Calculated properties

| Compound | Case | Method | Remark | Result |
|---|---|---|---|---|
| low-density amorphous structure of InGaZnO4 at 5.53 grams per cubic centimetre | O atom (bonded to 3 Ga at 1.80 to 1.95 Å), quenched structure 7, no defects | r2SCAN | such values missed their lab check; a learned potential made the glass | oxygen-17 quadrupolar coupling C_Q 4.69 MHz; electric field gradient asymmetry parameter 0.26 |
| amorphous In-Ga oxide (In:Ga = 1:5) | O atom (of a hydroxyl; neighbours Ga at 1.87 Å (which has 5 O), In at 2.19 Å (5 O); H at 0.978 Å; 0.98 Å from the defect) at interstitial H (charge +1; as a hydroxyl; nearest metals Ga at 2.4 Å, Ga at 2.5 Å, In at 2.7 Å, Ga at 2.8 Å and Ga at 3.0 Å) | r2SCAN | such values missed their lab check; a learned potential made the glass | oxygen-17 quadrupolar coupling C_Q 6.33 MHz; electric field gradient asymmetry parameter 0.75 |
| amorphous Ga2O3 | O atom (bonded to 4 Ga; to 3 Ga without the defect; 3.53 Å from the defect) at an O vacancy (charge +2; the missing O was bonded to 3 Ga; nearest metals Ga at 2.6 Å, Ga at 2.8 Å, Ga at 2.8 Å, Ga at 3.0 Å and Ga at 3.2 Å) | LAK on r2SCAN geometries | such values missed their lab check; a learned potential made the glass | oxygen-17 quadrupolar coupling C_Q -3.75 MHz |
| amorphous In-Ga-Zn oxide (In:Ga:Zn = 2:1:1) | O atom (neighbours Ga at 1.85 Å (which has 4 O), Zn at 1.90 Å (4 O), In at 2.22 Å (4 O), In at 2.32 Å (6 O); 3.49 Å from the defect) at an O vacancy holding one H (charge +1; as H on metal; the missing O was bonded to 1 In and 2 Ga; nearest metals In at 1.9 Å, Ga at 2.4 Å, Ga at 2.7 Å, Zn at 3.2 Å and Zn at 3.3 Å) | HSE06 on r2SCAN geometries | such values missed their lab check; a learned potential made the glass; the sign means little, as η is near 1 | oxygen-17 quadrupolar coupling C_Q 0.62 MHz; electric field gradient asymmetry parameter 0.82 |
| a-InGaZnO (In:Ga:Zn = 1:2:1) | O atom (bonded to 3 Ga; 2.88 Å from the defect) at an O vacancy (charge 0; the missing O was bonded to 2 Ga and 1 Zn; nearest metals Zn at 1.6 Å, Ga at 1.6 Å, Ga at 1.6 Å, Ga at 3.1 Å and Ga at 3.3 Å) | HSE06 on r2SCAN geometries | such values missed their lab check; a learned potential made the glass | oxygen-17 quadrupolar coupling C_Q 6.16 MHz |
| amorphous In-Ga-Zn oxide (In:Ga:Zn = 5:1:3) | O atom (bonded to 2 In, 1 Ga and 1 Zn; 2.48 Å from the defect) at interstitial H (charge -1; as H on metal; nearest metals In at 1.8 Å, Zn at 1.9 Å, In at 2.7 Å, Zn at 2.8 Å and Zn at 3.6 Å) | LAK on r2SCAN geometries | such values missed their lab check; a learned potential made the glass; usually not the lowest form at this charge | oxygen-17 quadrupolar coupling C_Q -2.72 MHz |